Computed values

| crystal | theory | d_min(N–Rh), adsorbate N to surface Rh [Å] | d_min(O–Rh), adsorbate O to surface Rh [Å] | maximum C-N bond length within the adsorbate [Å] | carbon–carbon bond length in the adsorbate [Å] | d(C–O) in the adsorbate [Å] |
|---|---|---|---|---|---|---|
| CH3NC(CH3)O adsorbed on Rh(111) | rev-vdW-DF2 | 2.05 | 2.05 | 1.46 | 1.51 | 1.29 |